{"formula": "Al2PSb", "sg": "I-42d", "xc": "DFT (r2SCAN)", "remark": "without LO-TO splitting", "highest zone-center phonon frequency [cm⁻¹]": 417}
{"formula": "orthorhombic TiMo₂B₄", "sg": "Immm", "xc": "rMS-RPBEl", "formation energy [eV per atom]": -0.72}